At the SCAN+rVV10 level, Ag2InBSe4 (#82) shows a volume of 23.0 Å³ per atom. According to hybrid DFT (HSE06), Mg2GeSnN4 (I-4) has a volume of 12.7 Å³ per atom.